Simulation summary

When the reaction NH2(surface) + HBr(g) → Br(surface) + NH3(g) on β-Si3N4(10-10) with 4.5 NH2 and 4.5 NH per nm², after replacing 4.5 NH2 per nm² by Br (1.32 nm² cell) is calculated with rev-vdW-DF2//r2SCAN+rVV10 (remark: not checked against measurements), the mean reaction energy (from zero up to this coverage) is -0.02 eV and the mean reaction energy (from 3.0 per nm² up to this coverage) is 0.08 eV.

When the reaction OH(surface) + HCl(g) → Cl(surface) + H2O(g) on OH-capped Si(111) with 0.9 OH per nm² swapped for Cl (one OH on every top Si before exchange) (surface area of 1.15 nm² per cell) is calculated with RPBE//r2SCAN+rVV10 (remark: r2SCAN+rVV10 missed its lab check on metals), the mean reaction energy (from zero up to this coverage) is -0.15 eV.

We ran rev-vdW-DF2//r2SCAN+rVV10 on the reaction N(g) → N(surface) on 8.2 N atoms nm⁻² on initially bare CoSi2(111) ending in a Si-Co-Si trilayer (surface area of 1.10 nm² per cell) (remark: not checked against measurements; a rebuilt layer, which a real surface needn't reach) and found that its mean reaction energy (from zero up to this coverage) is -6.12 eV.

When the reaction HBr(g) → HBr(surface, split or whole) on initially clean amorphous Al2O3 after adsorption of 0.9 HBr/nm² (surface area of 1.11 nm² per cell) is calculated with r2SCAN+rVV10 (remark: not checked against measurements; a rebuilt layer, which a real surface needn't reach; one patch of a glass that a learned potential made), the mean reaction energy (from zero up to this coverage) is -2.59 eV.

We ran r2SCAN+rVV10 on the reaction F(g) → F(surface) on Pd(111) slab, initially bare, with F surface coverage of 22.9 atoms per square nanometre (surface area of 0.79 nm² per cell) (remark: this method missed its lab check; a rebuilt layer, which a real surface needn't reach; r2SCAN+rVV10's magnetism here may be an artefact) and found that its mean reaction energy (from zero up to this coverage) is -3.01 eV.

When the reaction H2O(g) → O(surface) + H2(g) on O/NiSi(010) (coverage 21.3 atoms nm⁻², clean starting surface, Pnma cell with b shortest) (surface area of 1.13 nm² per cell) is calculated with r2SCAN+rVV10 (remark: not checked against measurements; a rebuilt layer, which a real surface needn't reach; the starting surface has a lower form), the mean reaction energy (from zero up to this coverage) is -1.55 eV.

When the reaction H2O(g) → O(surface) + H2(g) on O adsorbed at 1.5 per nm² on H-terminated Ge(110) (one H on each top Ge) (surface area of 1.36 nm² per cell) is calculated with HSE06//r2SCAN+rVV10 (remark: r2SCAN+rVV10 missed its lab check on metals), the mean reaction energy (from zero up to this coverage) is 0.07 eV.

When the reaction HBr(g) → Br(surface) + 1/2 H2(g) on initially bare Al(100), after adsorbing 0.8 Br per nm² (1.27 nm² cell) is calculated with rev-vdW-DF2//r2SCAN+rVV10 (remark: r2SCAN+rVV10 missed its lab check), the mean reaction energy (from zero up to this coverage) is -1.31 eV.

When the reaction 1/2 O2(g) → O(surface) on Ta(110) slab, initially bare, with O surface coverage of 6.5 atoms per square nanometre (surface area of 0.92 nm² per cell) is calculated with rev-vdW-DF2//r2SCAN+rVV10 (remark: r2SCAN+rVV10 missed its lab check), the mean reaction energy (from zero up to this coverage) is -5.02 eV and the mean reaction energy (from 4.3 per nm² up to this coverage) is -4.86 eV.

We ran RPBE//r2SCAN+rVV10 on the reaction 1/2 Cl2(g) → Cl(surface) on Cl/4H-SiC(11-20) at 3.7 Cl per nm², starting from the bare surface (surface area of 1.07 nm² per cell) (remark: r2SCAN+rVV10 missed its lab check on metals) and found that its mean reaction energy (from zero up to this coverage) is -1.82 eV and its mean reaction energy (from 1.9 per nm² up to this coverage) is -1.79 eV.

We ran r2SCAN+rVV10 on the reaction NH3(g) → N(surface) + 3/2 H2(g) on initially bare Ru(10-10), after adsorbing 17.4 N per nm² (0.92 nm² cell) (remark: this method missed its lab check; a rebuilt layer, which a real surface needn't reach; r2SCAN+rVV10's magnetism here may be an artefact) and found that its mean reaction energy (from zero up to this coverage) is 0.81 eV.

We ran rev-vdW-DF2//r2SCAN+rVV10 on the reaction HCl(g) → HCl(surface, split or whole) on amorphous Si2N2O with 1.7 NH2, 3.4 OH and 3.4 NH per nm², after adsorbing 6.8 HCl per nm² (surface area of 1.18 nm² per cell) (remark: not checked against measurements; a rebuilt layer, which a real surface needn't reach; its edge-sharing tetrahedra may be unusually reactive; one patch of a glass that a learned potential made; the starting surface has a lower form) and found that its mean reaction energy (from zero up to this coverage) is -1.06 eV and its mean reaction energy (from 5.1 per nm² up to this coverage) is -0.75 eV.

We ran rev-vdW-DF2//r2SCAN+rVV10 on the reaction Br(g) → Br(surface) on W(110) slab, initially bare, with Br surface coverage of 14.2 atoms per square nanometre (surface area of 0.85 nm² per cell) (remark: r2SCAN+rVV10 missed its lab check; a rebuilt layer, which a real surface needn't reach) and found that its mean reaction energy (from zero up to this coverage) is -2.71 eV.

When the reaction HI(g) → I(surface) + 1/2 H2(g) on initially bare InP(110), after adsorbing 10.9 I per nm² (1.47 nm² cell) is calculated with rev-vdW-DF2//r2SCAN+rVV10 (remark: r2SCAN+rVV10 missed its lab check on metals; a rebuilt layer, which a real surface needn't reach), the mean reaction energy (from zero up to this coverage) is -0.95 eV.

When the reaction NH2(surface) + 1/2 Cl2(g) → Cl(surface) + 1/2 N2(g) + H2(g) on slab of GaN(0001) passivated with NH2 on ¾ of its uppermost Ga atoms and NH3 on the remaining ¼, after one-for-one replacement of NH2 by Cl to a coverage of 5.7 Cl/nm² (surface area of 1.05 nm² per cell) is calculated with r2SCAN+rVV10 (remark: not checked against measurements; the polar slab has an unscreened field), the mean reaction energy (from zero up to this coverage) is -0.96 eV.

We ran RPBE//r2SCAN+rVV10 on the reaction O(surface) + 2 HF(g) → 2 F(surface) + H2O(g) on initially bare anatase TiO2(001), after replacing 5.5 O per nm² by 2 F each (1.28 nm² cell) (remark: not checked against measurements; the starting surface has a lower form) and found that its mean reaction energy (from zero up to this coverage) is -1.50 eV and its mean reaction energy (from 3.1 per nm² up to this coverage) is -0.80 eV.